Computed values

Task: estimate the PBEsol+D3 result for an ordered Ga0.5Al0.5P(100) slab (P-4m2, #115) (5.8 Å slab).
Answer: electron affinity 5.1 eV

Q: What does PBE+D3(BJ) give for a two-dimensional crystal of Ti2CO2 (I-4m2, #119) (1 monolayer)?
A: The electron affinity is 5.7 eV.

Q: What does LDA give for a sheet of SnSSe (C2/m) (2 layers)?
A: The electron affinity is 5.4 eV.

Q: What does PBEsol give for an ordered Hf0.5Ti0.5O2(001) slab (P21, #4) (5.1 Å slab)?
A: The electron affinity is 1.8 eV.